First-principles data

compound; symmetry; case; theory; remark; result
trinickel silicide (Ni3Si); Pm-3m, #221; Cd replacing Si, 1 in 8; hybrid DFT (HSE06); -; substitution energy E_sub 3.03 eV
Y2SbTe; R-3m; (11-20) surface, 4.3 Å film; DFT (r2SCAN); -; "nearest-neighbor distance averaged over all atoms 2.953 Å; slab thickness between the outermost nuclei 2.796 Å; shortest interatomic distance 2.946 Å"
ScAuAgGa; F-43m, #216; (110) slab, 9.2 Å film; hybrid DFT (HSE06); -; DOS within ~0.2 eV of EF 0.348 states/eV per atom
BaRuO4F; C2/m, #12; -; r2SCAN+rVV10; -; "calculated widest band gap in the vicinity of the Fermi level 1.886 eV; calculated energy of the lowest unoccupied state relative to the highest occupied state 0.000 eV"
AgPS4; P-1, #2; Ge replacing P, 1 in 6; HSE06+D3(BJ); -; "calculated widest band gap in the vicinity of the Fermi level 0.773 eV; calculated energy of the lowest unoccupied state relative to the highest occupied state 0.272 eV; net spin magnetisation per cell 1 Bohr magnetons; largest local magnetic moment (spin contribution) 0.216 Bohr magnetons"
WPt3; Pmmn, #59; (100) slab, 9.1 Å film; AM05; -; DOS within ~0.2 eV of EF 0.780 states/eV per atom
YScSe2; R3m; (11-20) surface, 7.6 Å film; hybrid DFT (HSE06); -; calculated band gap 0.00 eV
Ga8Al2N4As3P3; Pm, #6; -; DFT (r2SCAN); -; "DOS within ~0.4 eV of EF 0.070 states/eV per atom; energy of mixing ΔE_mix (reference states: Ga4AlN2P3 and Ga4AlN2As3, both in space group R3m) 4.148 meV per atom"
La3In4Ge; I4/mcm, #140; Tl replacing In, 1 in 16; hybrid DFT (HSE06); doubtful: the cells may differ in a second way, such as a distortion that only some of them made, so their differences needn't come from the stated change; DOS within ~0.4 eV of EF 0.477 states/eV per atom
CaLa2CSn; P4/mmm, #123; neutral N interstitial defect, 30-atom cell, from the pure elements; PET-OMAD-S (machine-learned potential); -; ΔEf -1.04 eV
In2GaAl2As5; Imm2, #44; neutral Li interstitial defect, 30-atom cell, from the pure elements; N12; doubtful: it includes the strain energy of another functional's geometry; ΔEf 0.37 eV
MoPtPdNi; P4mm, #99; -; DFT (PBEsol); -; lowest zone-center optical phonon frequency (negative if imaginary) 106.4 cm-1
aluminium sulphide (Al2S3); R-3c, #167; -; DFT (PBEsol); -; bulk modulus 103 GPa
Hf2Sb; I4/mmm, #139; -; r2SCAN+SOC; -; DOS within ~0.4 eV of EF 0.662 states/eV per atom
double perovskite barium lutetium tantalate; -; Y replacing Ba, 1 in 8; r2SCAN+SOC; -; substitution energy E_sub 1.82 eV
In6As5Sb; C2, #5; neutral antisite In on the As sublattice (site 4 of 5), 36-atom cell; DFT (r2SCAN); doubtful: the moment doesn't fit the electron count, so bands are partly filled on this k-mesh; "net spin magnetisation per cell 0.506 Bohr magnetons; largest local magnetic moment (spin contribution) 0.077 Bohr magnetons"